CCC* dissociation into C2* and C* on Rh(211) was studied in harmonic transition-state theory on optB88-vdW//rev-vdW-DF2 (remark: the same calculation in rev-vdW-DF2 missed its lab check on barriers), where its log10 of the forward rate constant in s⁻¹ (200 °C) equals 2.0, its log10 of the forward rate constant in s⁻¹ (300 °C) equals 3.9, its log10 of the forward rate constant in s⁻¹ (400 °C) equals 5.3 and its log10 of the backward rate constant in s⁻¹ (300 °C, per site at unit coverages) equals -4.1.
the aqueous ligand substitution [TiF₄(H₂O)₂]⁻ + F⁻ → [TiF₅(H₂O)]²⁻ + H₂O was studied in PBE0-D3(BJ)/SMD//B3LYP-D4 with 12 explicit outer waters (remark: the same calculation in ωB97M-V/SMD missed its lab check; the method's mean absolute error on like measurements is 2.2 log units), where its log10 of the binding constant at 25 °C equals -1.9.
A top In atom (originally bonded to 3 O and 3 F) carrying 2 Br (the surface has 2 F fewer) on F-terminated bixbyite In₂O₃(111) (3.4 F nm⁻²) (1.78 nm² cell) was studied in r2SCAN+rVV10 (remark: a state may be metastable), where its Bader charge of the In atom equals 1.86 e, its total Bader charge of the ligands equals -1.08 e, its outward displacement of the In atom equals 0.05 Å, its length of the In atom's shortest bond to the surface equals 2.10 Å and its number of the In atom's remaining bonds to the surface equals 4.
Manganese at the gallium position (Mn_Ga) in InGaZnO₄ (IGZO) in P2/m (Ga and Zn ordered in rows, charge +2, spin 1, about Cs symmetry, nucleus: In with 6 O at 2.15 to 2.34 Å, 3.61 Å from the atom with the most spin) was studied in hybrid DFT (HSE06) (remark: the isotropic part lacks core polarization), where its principal ¹¹⁵In hyperfine value (smallest in size) equals 3.37 MHz, its principal ¹¹⁵In hyperfine value (middle in size) equals 3.60 MHz and its principal ¹¹⁵In hyperfine value (largest in size) equals 7.61 MHz.
the gas-phase ligand exchange Ru(C2H5)Cp(CO)2 + AlH3 → RuH(C2H5)(CO)2 + AlH2Cp was studied in ωB97M-V//ωB97X-D3(BJ), where its Eckart tunneling factor at the highest transition state (100 °C) equals 1, its Eckart tunneling factor at the highest transition state (200 °C) equals 1, its Eckart tunneling factor at the highest transition state (300 °C) equals 1 and its Eckart tunneling factor at the highest transition state (400 °C) equals 1.
Within transition-state theory on RPBE with r2SCAN+rVV10's prefactor, an Ir adatom on bare NiAl(110) (remark: the same calculation in r2SCAN+rVV10 missed its lab check on barriers) is found to have a rate per path of hopping in the easiest direction (25 °C) of 130 s⁻¹, a rate per path of hopping in the easiest direction (100 °C) of 15000 s⁻¹, a rate per path of hopping in the easiest direction (250 °C) of 3.4e+06 s⁻¹ and a rate per path of hopping in the easiest direction (400 °C) of 7e+07 s⁻¹.
A lattice S atom given an initial recoil energy in MoS₂ (molybdenum disulfide) (2H polytype, bonded to 3 Mo, 150-atom cell at 0 K, at r2SCAN+rVV10's lattice, kicked about 3° off [000-1], 128° from pointing at a bonded neighbour, on a line that passes 0.2 Å from the Mo atom 4.7 Å ahead) was studied in r2SCAN molecular dynamics (remark: not checked against measurements), where its energy stored in the relaxed damage (after a recoil of 8.29 eV) equals 6.01 eV and its energy stored in the relaxed damage (after a recoil of 9.95 eV) equals 6.01 eV.
ion-pair production in the gas phase (e + MoO₂(NH₂)₂ → MoO(NH₂)₂⁺ + O⁻ + e) was studied in B2GP-PLYP-D3(BJ)//ωB97X-D3(BJ) (remark: not checked against measurements), where its thermochemical threshold energy at 0 K equals 12.47 eV.
Within rev-vdW-DF2, MoF₆* + H* → MoF₅* + HF* on Si-terminated tetragonal MoSi₂(112) (remark: this method puts whole depositions too far uphill) is found to have a reaction energy (each species adsorbed separately) of 0.79 eV.
Within transition-state theory on r2SCAN+rVV10, the reaction Si-CH3 + HF → Si-F + CH4 of one molecule with one Si-CH3 bond in organosilicate glass (SiCOH) with two methyl groups to three Si (modelled as Si27C18O45H54) (at one 1.84 Å bond picked as typical, with the attacked Si bonded to 3 O and 1 C, and the leaving C to 3 H and 1 Si at angles of 110°, 111° and 111° to the bond) (remark: not checked against measurements; the glass is a bond-switching model; no tunnelling or back reaction) is found to have a log10 of the prefactor in s⁻¹ (including the zero-point term, 900 °C) of 12.4.
Within RPBE//r2SCAN+rVV10, the etch reaction YF3(s) + 2 pyridine(g) → YF3(py)2(g) (py = pyridine) of bulk solid YF₃ in Pnma (remark: only r2SCAN+rVV10 has a lab check's verdict) is found to have an overall reaction energy per atom removed of 0.78 eV.
Within optB88-vdW on rev-vdW-DF2 geometries, an ordered monolayer of the phosphonic acid C11H25O3P (R-PO(OH)2 → RPO3H* + ½ H2, R = undecyl) on pristine Mo(110) (3.58 molecules per nm², 1 per cell) (remark: not checked against measurements) is found to have a reaction energy per molecule (from the uncoated surface and the gas, negative if favourable) of -3.87 eV.
Within RPBE ΔSCF on r2SCAN+rVV10 geometries, an N atom (bonded to 2 C and Ta, and to Ru of the surface; one of 2 alike) of intact adsorbed Ta(NMe2)5 on bare RuAl(110) (coverage 1.00 per nm²) (remark: its lab check passed, but had no case like this; at best metastable, as a reacted form is lower) is found to have a core-level N 1s binding energy (from the Fermi level, calibrated to one measured line) of 398.54 eV.
L21 SnNi₂Sc (r2SCAN structure) was studied in LAK, where its mean Fermi velocity equals 4.13 ×10⁵ m/s.
Within PBEsol ΔSCF on HSE06 geometries, an Al atom (bonded to 5 O at 1.74 to 1.98 Å; 2.2 Å from the defect's centre; 2.9 Å into the amorphous Al2O3 from the interface) at an O vacancy (charge +2; 5.1 Å into the amorphous Al2O3 from the interface) in a stack of amorphous Al2O3 on amorphous InGaZnO4 (remark: atoms' shifts narrowly missed their lab check; one small model of the interface; includes a wider rearrangement of the stack; the frozen core made Al's shifts 12% off in test molecules) is found to have a core-level Al 2p binding-energy shift (relative to the same atom without the defect) of 0.90 eV, an initial-state part of the Al 2p shift (relative to the same atom without the defect) of 0.93 eV and a final-state (screening) part of the Al 2p shift (relative to the same atom without the defect) of -0.03 eV.
The etch step (*Ge)2(*GeCl)GeCl + MeOH(g) → (*Ge)2(*GeCl)Ge(OCH3) + HCl(g) (MeOH replacing Cl) on Cl-terminated Ge(100)-(2×1) (one Cl per dimer atom) (1.28 nm² cell) was studied in r2SCAN+rVV10 (remark: not checked against measurements), where its adsorption energy before reaction (negative if bound) equals -0.40 eV, its reaction energy (from the separated reactants to the separated products) equals 0.44 eV, its reaction energy (from the separated reactants to the adsorbed products, before desorption) equals 0.17 eV and its desorption energy of the gaseous product equals 0.26 eV.